First-principles data

## hydroxylated α-cristobalite SiO2(101) (single silanols, 4.9 OH/nm²), C atom (in C4H15HfN2O3Si; bonded to 3 H and N; C-N 1.47 Å; one of 3 alike) of the adsorbed product of the step Hf-O-H* + SiH(NMe2)3 → Hf-O-SiH(NMe2)2* + HNMe2 (earlier: HfCl4 binds at O-H and loses Cl as HCl, then H2O replaces the grafted group's Cl with OH, releasing HCl (three times)), adsorption density 0.61 nm⁻²
r²SCAN on r²SCAN+rVV10 geometries results
remark: the product may have lower forms
Bader charge of C (ground state): 0.30 e
Bader charge of C (with the core hole, counting its charge): -0.79 e
adsorbate's gain of Bader electrons with the core hole (which overstates the charge transfer): 0.10
range of the initial-state C 1s shifts over the like atoms (highest less lowest): 0.22 eV

## orthorhombic Pca2_1 HfO2 doped with Sn on 3.12% of the cation sites, with uncompensated vacancies on 1.56% of the O sites, fully relaxed, one Hf31SnO63 special quasirandom structure (SQS), single-domain, x_1 along the long axis and x_3 along P, with P referenced to fluorite
hybrid DFT (HSE06) results
remark: not checked against measurements
elastic constant C44: 94 GPa
elastic constant C55: 84 GPa
elastic constant C66: 124 GPa

## fluorinated monoclinic HfO2(-111) surface at a F coverage of 18.3 nm⁻², etch step *HfF5 + *O + HF(g) + HF(g) → *HfF5-F + *O-H + HF(g) (HF splitting its H-F bond over HfF5 and O, with a second HF as the proton's relay), lateral cell area of 1.31 nm²
r²SCAN+rVV10 results
remark: not checked against measurements; other bonds change too; the barrier may be largely the molecule's release from another site; the surface is metastable, as it has a lower form
activation barrier (from the adsorbed state): 1.27 eV
transition-state energy (relative to the separated reactants): -0.37 eV
overall barrier (largest rise from any state to a later one, desorption included): 1.71 eV

## alpha-Si3N4, titanium interstitial defect
DFT (r2SCAN) results
remark: the spin is unsure; a lower state may be missing; this charge state isn't settled
local moment on the Ti atom (charge +3, in its PAW sphere): 0.95 μB
local moment on the Ti atom (charge +2, in its PAW sphere): 1.66 μB
local moment on the Ti atom (charge +1, in its PAW sphere): 2.15 μB
local moment on the Ti atom (charge -3, in its PAW sphere): 0.86 μB

## InGaZnO4 (space group P2/m), selenium replacing oxygen, cation-ordered structure, O site coordinated by 1 Ga + 3 In (mean distance 2.15 Å), total magnetic moment 0 μB for q = +4 and 1 μB for q = +3
DFT (r2SCAN) results
remark: it has rearranged away from the named sites; one charge is never the lowest (negative U); an unsure charge correction
mass-weighted displacement ΔQ between the charge states (+4/+3): 5.81 amu^½ Å
largest displacement of an atom between the charge states (+4/+3): 0.44 Å

## the aqueous reaction CH3COOH + Ge(OH)3(OGe(OH)3) → Ge(OH)3(OC(O)(CH3)) + Ge(OH)4, undissociated molecules at 1 mol/L in pure water, no explicit solvent
r²SCAN-D4/SMD//B3LYP-D4 results
remark: checked against only a few measurements
Gibbs energy of reaction at 25 °C: 4.2 kJ/mol

## the gas-phase protolysis Ru(CH3)Cp(CO)2 + CH3OH → Ru(CH3O)Cp(CO)2 + CH4
ωB97X-D3(BJ) results
Ru-O distance (new bond in the first product): 2.02 Å
Ru-O Mayer bond order (new bond in the first product): 0.77
Hirshfeld charge on the Ru in the first product: 0.39 e
H-C distance (new bond in the second product): 1.10 Å
H-C Mayer bond order (new bond in the second product): 1.00

## amorphous oxide with a metal composition of In:Ga:Zn = 2:1:1, In atom (bonded to 5 O; 3.30 Å from the defect) at interstitial H (charge +1; as a hydroxyl; nearest metals Ga at 2.5 Å, In at 2.7 Å, In at 3.0 Å, In at 3.3 Å and Zn at 3.5 Å)
DFT (r2SCAN) results
remark: not checked against measurements; a learned potential made the glass; without the cell's charged background, about 0.2 eV higher per unit of positive charge; with the core hole its sign may differ
initial-state In 1s binding-energy shift (relative to its element's mean in the defect-free film): 0.17 eV
initial-state In 1s binding-energy shift (relative to the same atom without the defect): 0.01 eV

## organosilicate glass (SiCOH) with two methyl groups to three Si (modelled as Si27C18O45H54), one Ar atom, at one cell's bottleneck, centred 1.14 Å from the nearest atom of the undisturbed glass, closest contact Ar to H 2.66 Å
transition-state theory on r²SCAN+rVV10 results
remark: not checked against measurements; the glass is a bond-switching model; uncertain by an order of magnitude or more; a real film may be far more permeable
log10 of the permeability in mol/(m s Pa) (that cell's, dilute gas, 25 °C): -24.7
log10 of the permeability in mol/(m s Pa) (that cell's, dilute gas, 200 °C): -20.7
log10 of the permeability in mol/(m s Pa) (that cell's, dilute gas, 400 °C): -18.6

## decomposition of adsorbed SiI2N(C(CH3)(NCH3))(CH3) to adsorbed SiIN(C(CH3)(NCH3))(CH3) and an adsorbed iodine atom on Si-terminated MnP-type RhSi(011) (lattice parameters b < a < c)
r²SCAN+rVV10//rev-vdW-DF2 results
remark: the same calculation in rev-vdW-DF2 missed its lab check; the saddle has no imaginary mode on a rigid slab
activation barrier from the adsorbed reactant: 0.01 eV

## K single atom on pristine 1T-phase HfSe2 monolayer, free-standing
HSE06+rVV10 on r²SCAN+rVV10 geometries results
remark: the same calculation in r2SCAN+rVV10 missed its lab check; may not be converged
energy relative to the free atom (at the transition state for passing through): 3.84 eV

## dissociation of SnCl3(NSi2H6) into SnCl2(NSi2H6) and Cl in the gas phase
B2GP-PLYP-D3(BJ)//ωB97X-D3(BJ) results
remark: not checked against measurements
bond dissociation energy at 0 K: 3.59 eV